Computed values

Task: estimate the r2SCAN+rVV10 result for CH3Cl adsorbed on the bare (111) facet of Cu (molecularly adsorbed at 1.14 per nm²).
Answer: min. d(Cl–Cu), adsorbate Cl to surface Cu 2.52 Å, largest C-Cl bond length change upon adsorption 0.016 Å and largest C-H bond length change upon adsorption 0.003 Å